First-principles data

[LAK on r²SCAN geometries] amorphous mixed oxide of indium, gallium and zinc in the atomic proportions 1:3:6, O atom (bonded to 1 Ga and 3 Zn; 3.76 Å from the defect) at interstitial H (charge +1; as a hydroxyl; nearest metals Ga at 2.4 Å, In at 2.6 Å, In at 2.6 Å, Zn at 2.7 Å and Zn at 2.9 Å) (remark: such values missed their lab check; a learned potential made the glass): C_Q (e²qQ/h) of ¹⁷O = -2.20 MHz
[LDA] ferroelectric orthorhombic phase of ZrO2 with 12.5% Si on cation sites, the dopants filling neighbouring cation layers perpendicular to [100] one after another, zero stress, Zr28Si4O64 supercell, single domain, axis 1 ∥ long axis, axis 3 ∥ P (fluorite reference) (remark: not checked against measurements): stiffness matrix element C44 = 79 GPa, stiffness matrix element C55 = 67 GPa, stiffness matrix element C66 = 109 GPa